Calculated properties

Mg6TiO8 [Fm-3m]
functional: r²SCAN
electron band mass: 4.30 mₑ

tetragonal LiPbWF8 [No. 82]
functional: r²SCAN+U
electron band mass: 3.20 mₑ

Ce2PuO4Se [P4/mmm]
functional: r²SCAN+U
electron band mass: 15.00 mₑ

triclinic C11H12CoN2O4 [No. 2]
functional: r²SCAN+rVV10
electron band mass: 18.00 mₑ

trigonal Ag2NpSe3 [No. 157]
functional: r²SCAN+rVV10
electron band mass: 39.00 mₑ

C36H16N4O2 [P-1]
functional: r²SCAN+rVV10
electron band mass: 2.90 mₑ

hexagonal Cs2Rb4BiSb [No. 187]
functional: r²SCAN+rVV10
electron band mass: 0.15 mₑ

tetragonal MgAl2Te4 [No. 121]
functional: r²SCAN+rVV10
electron band mass: 0.38 mₑ

ZnSnF4 [P1]
functional: r²SCAN
electron band mass: 1.00 mₑ

Na4FeIn3O8 [R-3m]
functional: r²SCAN+U
electron band mass: 0.78 mₑ

tetragonal Rb2RaTa2O7 [No. 139]
functional: r²SCAN
electron band mass: 0.49 mₑ

orthorhombic Na3RhH4 [No. 63]
functional: r²SCAN
electron band mass: 0.37 mₑ

monoclinic AgGaOS [No. 14]
functional: r²SCAN
electron band mass: 0.32 mₑ

hexagonal Th2N2Se [No. 194]
functional: r²SCAN
electron band mass: 0.62 mₑ

KSrF3 [Pnma]
functional: r²SCAN
electron band mass: 0.57 mₑ

LiAgZn2F6 [C2/c]
functional: r²SCAN
electron band mass: 0.57 mₑ